{"compound": "TiMoS2Se2", "space_group": "P3m1", "system": "on the lattice of WMoS2Se2", "method": "DFT (LDA)", "average DOS within approximately ±0.2 eV of the Fermi level [states/eV per atom]": 0.288}